crystal  system  theory  remark  passivation reaction energy (negative if exothermic) exchanging atoms with Ge and α-Ga (Fermi level at mid-gap of GaN) [eV]
Ga dangling bond (backed by three N) with Ge in place of the Ga near the interface of SiO2 on the polar faces of GaN  0.7 Å inside GaN from interface 1, SiO2/GaN on the (0001) Ga face  DFT (r2SCAN)  one site in one model; not checked against measurements  1.1